DFT results

We ran r2SCAN+SOC on thallium at the indium position (Tl_In) (site 1 of 2) in Ba1 In2 O4 [P2_1/m] (1 in 8) and found that its ΔE_sub is 2.7 eV. When a neutral missing copper atom (V_Cu) in Ba2 Cu1 Ge1 Si2 [Fmmm] (24-atom cell, from the pure elements) is calculated with HSE06 (remark: doubtful: it includes the strain energy of another functional's geometry), the defect formation energy is 1.2 eV. When bromine at the selenium position (Br_Se) (next to 3 Mo) in Mo3 Se6 Te2 Ti1 [Imm2] (1 in 12) is calculated with rVV10, the DOS near EF (about ±0.4 eV) is 0.376 states/eV per atom. We ran MACE-MPA-0 (machine-learned potential) on a neutral I vacancy (site 2 of 2) in Cs2NbClI5 [I4mm] (36-atom cell, from the pure elements) and found that its defect formation energy is 1.2 eV.